Simulation summary

Within r²SCAN, Rb2AgNiF6 (110) in Fm-3m (5.9 Å thick film) is found to have a γ_surf of 0.50 J/m2.
MgY2Rh3 (10-10) in P-3m1 (4.0 Å thick film) was studied in PET-OMat-S (machine-learned potential) (remark: doubtful: this method may have relaxed the cell to another structure than the given one), where its γ_surf equals 1.40 J/m2.
The (10-11) surface of Pt2PdIn4 in R-3m (10.8 Å film) was studied in HISS (remark: doubtful: it includes the strain energy of another functional's geometry), where its γ_surf equals 0.79 J/m2.
Within AM05, Sc3Mo4 (100) in I4/mmm (6.3 Å thick film) (remark: doubtful: it includes the strain energy of another functional's geometry) is found to have a γ_surf of 2.41 J/m2.
Within HSE, BaScAuTe3 (110) in P21/m (11.5 Å thick film) is found to have a γ_surf of 0.34 J/m2.
The (010) surface of Nb3As2P in Imm2 (10.2 Å film) was studied in HSE (remark: doubtful: it includes the strain energy of another functional's geometry), where its γ_surf equals 2.78 J/m2.
The (110) surface of YAgCuIn in F-43m (4.8 Å film) was studied in PET-OMat-S (machine-learned potential), where its γ_surf equals 0.94 J/m2.
Within HSE, orthorhombic antiperovskite Ba3GeO (001) (7.4 Å thick film) is found to have a γ_surf of 0.36 J/m2.